Simulation summary

PBEsol ΔSCF on r2SCAN+rVV10 geometries gives a Br atom (bonded to Hf of the surface; accepting an H bond from N, accepting 2 H bonds from O) of reacted HBr (split into Br (on Hf) and H (on O)) on aminated monoclinic HfO2(001), with 3.8 bridging NH2 and 3.8 bridging OH per nm² (coverage 0.95 per nm²) (remark: its lab check passed, but had no case like this; the surface is metastable, as it has a lower form; other products may be lower) an EB(Br 3d5/2) (adsorbate-free surface E_vac = 0, calibrated to one experimental line) of 72.94 eV.